Calculated properties

C16H2Br2F10N4 (space group P-1), at 4 GPa | HISS | calculated minimum direct energy gap 2.924 eV | directionally averaged hole effective mass (harmonic mean) 1.925 m_e
trigonal Nb$_2$PtS$_{10}$Sn$_2$ (space group P$\bar{3}$m1, trigonal), 6 GPa | r2SCAN+D3(BJ) | ΔV/V -10.49 %
tetragonal F$_5$Sb (space group I4/m, tetragonal) | optB88-vdW | volume per atom 13.9 Å^3/atom
cubic AsTe (space group Fm$\bar{3}$m, cubic), -0.5% axial strain in the [001] direction | PBEsol+SOC | DOS near E$_F$ (about ±0.2 eV) 0.501 states/eV per atom | mean Fermi velocity ⟨v$_F$⟩ 15.18 10⁵ m/s | E$_{strain}$ 0.275 meV atom⁻¹ | stress along the uniaxial loading direction (positive for tension) -0.717 GPa
cubic PdRuV$_6$ (space group Pm$\bar{3}$, cubic) | MACE-MPA-0 (machine-learned potential) | compression modulus 186 GPa
orthorhombic FeIr$_3$Ni$_2$ (space group Cmmm, orthorhombic) | SevenNet-0 (machine-learned potential) | isotropic shear modulus μ (Hill approximation) 82.56 GPa | Young's modulus (Voigt–Reuss–Hill average) 227.1 GPa | Poisson's ratio (Voigt–Reuss–Hill average) 0.376 | longitudinal sound velocity v$_l$ (polycrystalline) 5.030 km/s | transverse elastic wave velocity in the polycrystal 2.246 km/s | elastic Debye temperature θ$_D$ 323.5 K
orthorhombic AuLa (space group Pnma, orthorhombic) | HSE | calculated VBM–CBM gap 0.00 eV
tetragonal In$_4$IrSc$_5$ (space group P4/mmm, tetragonal) | WC | DOS near E$_F$ (about ±0.2 eV) 0.859 states/eV per atom
tetragonal AlKTe$_2$ (space group P4$_2$/m, tetragonal) | GGA-PBEsol | directionally averaged hole effective mass (harmonic mean) 0.844 m_e
tetragonal Al$_2$MnSi (space group I4/mmm, tetragonal) | DFT-LDA (remark: doubtful) | volume per atom 12.7 Å^3/atom
tetragonal Co$_4$GeHf$_5$ (space group P4/mmm, tetragonal) | HSE (remark: doubtful) | magnetic moment 0.47 μB/atom
Mg2Hg2ZnTe5 (space group I-4m2), +1% biaxial strain in the (001) plane | vdW-DF-C09 | effective mass of electrons 0.07 m_e
C6H4BCl3N2Te (space group C2/m), on the lattice of C6H4BCl3N2Se | DD-r2SCANH | calculated minimum direct energy gap 2.891 eV
tetragonal Cu$_2$O$_4$Zn (space group I4$_1$/a, tetragonal), (001)-plane biaxial strain: +2.4% | r²SCAN | E$_{strain}$ 8.454 meV atom⁻¹ | mean in-plane stress σ$_∥$ (positive = tensile) 5.150 GPa
monoclinic C$_8$H$_8$N$_2$O$_2$ (space group C2/c, monoclinic), 3 GPa | OFR2 | effective mass of electrons 1.64 m_e
hexagonal AsAu$_2$PSr$_2$ (space group P$\bar{6}$m2, hexagonal), -1.2% axial strain in the [11$\bar{2}$0] direction | r²SCAN | E$_{strain}$ 1.439 meV atom⁻¹ | stress along the uniaxial loading direction (positive for tension) -1.560 GPa